At the PBEsol level, the band of the antisymmetric deformation of CH3 bonded to N (4 modes per cell) at the reacting site after the step O-HfCl3* + Me2NNH2 → O-HfCl2(NHNMe2)* + HCl (earlier: HfCl4 binds at O-H and loses Cl as HCl) on (101) surface of α-cristobalite SiO2 with 4.9 Q³ silanols/nm² (1.6 nm² cell) (remark: such values missed their lab check in r2SCAN+rVV10; the product may have lower forms) shows an intensity-weighted average harmonic wavenumber of 1420 1/cm.

At the G0W0@ωB97X-D3(BJ)//ωB97X-D3(BJ) level, gaseous SiF3(OAc) (name: (acetato)trifluorosilane) shows a vertical ionization energy from occupied level 13 (counted from the HOMO, degenerate levels as one) of 18.6 eV, a vertical ionization energy from occupied level 14 (counted from the HOMO, degenerate levels as one) of 18.7 eV and a vertical ionization energy from occupied level 15 (counted from the HOMO, degenerate levels as one) of 20.0 eV.

According to r2SCAN, a pair made of Ge at the La position and the La vacancy in A-type La2O3 (charge -2) (remark: such values missed their lab check) has an initial-state O 1s core-level binding energy shift relative to the pristine crystal for an atom 1.3 Å from the defect center of 0.17 eV, an initial-state O 1s core-level binding energy shift relative to the pristine crystal for an atom 1.9 Å from the defect center of 0.52 eV, an initial-state O 1s core-level binding-energy shift relative to the perfect crystal, averaged over 2 atoms 2.9 Å from the defect center of 0.65 eV, an initial-state O 1s core-level binding-energy shift relative to the perfect crystal, averaged over 2 atoms 3.1 Å from the defect center of -0.56 eV, an initial-state O 1s core-level binding-energy shift relative to the perfect crystal (single atom 3.6 Å from the defect center, lower value of the 2 inequivalent sites at that distance) of -0.49 eV and an initial-state O 1s core-level binding energy shift relative to the pristine crystal for an atom 3.6 Å from the defect center (higher value of 2 inequivalent site types at that distance) of -0.42 eV.

At the transition-state theory with Eckart tunneling on PW6B95-D3(BJ)//ωB97X-D3(BJ) level, the gas-phase protolysis Nb(OH)2Cl3 + H2O → Nb(OH)3Cl2 + HCl (remark: the same calculation in ωB97M-V missed its lab check on rates) shows a log₁₀ of the rate coefficient in cm³ molecule⁻¹ s⁻¹ at 100 °C in the high-pressure limit of -15.1, a log₁₀ of the rate coefficient in cm³ molecule⁻¹ s⁻¹ at 200 °C in the high-pressure limit of -14.7, a log₁₀ of the rate coefficient in cm³ molecule⁻¹ s⁻¹ at 300 °C in the high-pressure limit of -14.4 and a log₁₀ of the rate coefficient in cm³ molecule⁻¹ s⁻¹ at 400 °C in the high-pressure limit of -14.1.